DFT results

When Va(C)-Va(Si) in 3C-SiC (3C polytype, charge +1, spin 3/2, about C3v symmetry, nucleus: Si with 4 C at 1.88 to 1.89 Å, 4.61 Å from the atom with the most spin, mean of 6 alike) is calculated with DFT-HSE06 (remark: a state with opposed spins is lower; not HSE06's ground state; the isotropic part lacks core polarization), the ²⁹Si Fermi contact term is -2.09 MHz and the ²⁹Si anisotropic hyperfine parameter b (with A∥ = a + 2b) is -0.44 MHz.
We ran r2SCAN on HSE06 geometries on the Ag(Si) defect in Si (charge 0, spin 1/2, about Cs symmetry, nucleus: Si with 3 Si at 2.32 to 2.34 Å and 1 Ag at 2.45 Å, 4.0 Å from the atom with the most spin) (remark: not the lowest state that a search found; not HSE06's ground state; may be spin-contaminated; sensitive to the k-mesh; rough, as it's sensitive to the k-mesh; the isotropic part lacks core polarization) and found that its ²⁹Si Fermi contact term is -100 MHz and its ²⁹Si anisotropic hyperfine parameter b (with A∥ = a + 2b) is -26.1 MHz.